Calculated properties

When Al₂SSe₂ (Cc) (+1% uniaxial strain along [001]) is calculated with MACE-MPA-0 (machine-learned potential), the mean atomic volume is 24.9 Å³ per atom.

When Ag2CuTiSe4 (I-4) is calculated with DFT (r2SCAN), the mean atomic volume is 24.4 Å³ per atom.

We ran DFT-PBEsol on Ca₂HfNbSe₆ (P4/mmm) and found that its mean atomic volume is 26.0 Å³ per atom.

We ran GAM on BaO₄PbSn (Cmc2₁) and found that its mean atomic volume is 17.2 Å³ per atom.